DFT results

r²SCAN predicts that BeCd3S4 (beryllium cadmium sulfide) in I-42m has an E_form of -0.90 eV/atom.

HSE06 gives ordered BaSe0.6S0.2Te0.2 in Imm2 an E_form of -2.23 eV/atom.

LDA gives Co3Si2Ge2 in Cm (remark: doubtful: it includes the strain energy of another functional's geometry) an E_form of -0.36 eV/atom.

SCAN gives Zr5NiPt2 intermetallic in P-4m2 (remark: doubtful: it includes the strain energy of another functional's geometry) an E_form of -0.71 eV/atom.

r²SCAN gives Ru2AuAl3 intermetallic in P4/mmm an E_form of -0.70 eV/atom.

PBEsol predicts that Rh5Ni intermetallic in P4/mmm has an E_form of 0.02 eV/atom.

LDA gives BaGeAs in P-6m2 an E_form of -0.70 eV/atom.

PET-OMat-S (machine-learned potential) gives TiSn3S2Se6 in Cm (remark: doubtful: it includes the strain energy of another functional's geometry) an E_form of -0.51 eV/atom.

r²SCAN predicts that MoWCo3Pt4 in Cm (remark: doubtful) has an E_form of -0.16 eV/atom.

HSE06 gives ordered Cd0.6Hg0.4S0.2Te0.8 in R3m an E_form of -0.47 eV/atom.

r²SCAN+rVV10 predicts that NaCoNi2O6 (sodium cobalt nickel oxide) in C2/m has an E_form of -1.31 eV/atom.

r²SCAN+D3(BJ)-ATM gives KNaTl2O2 in Cm an E_form of -1.09 eV/atom.

r²SCAN gives Pd13Si2 (palladium silicide) in P-1 an E_form of -0.31 eV/atom.

PBEsol gives Ti2HfCN2 in P-3m1 an E_form of -1.58 eV/atom.

r²SCAN gives CaPbGeO4 in Fdd2 an E_form of -2.15 eV/atom.

SevenNet-l3i5 (machine-learned potential) predicts that MgAg2GeTe4 in I-42m has an E_form of -0.28 eV/atom.